Calculated properties

Compound	Case	Method	Remark	Elastic stiffness constant C11 [GPa]	Elastic stiffness constant C22 [GPa]	Elastic stiffness constant C33 [GPa]	Elastic stiffness constant C23 [GPa]	Elastic stiffness constant C13 [GPa]	Elastic stiffness constant C12 [GPa]
polar orthorhombic (space group No. 29, Pca2_1) Hf0.5Zr0.5O2 containing Nb on 12.5% of cation sites and compensating cation-site vacancies on 3.12% of cation sites	no applied stress, random alloy modelled by one Zr14Hf13Nb4O64 SQS, single-domain, axis convention: 1 the longest axis, 3 parallel to P on the fluorite-referenced branch	hybrid DFT (HSE06)	not checked against measurements	253	356	357	106	57	87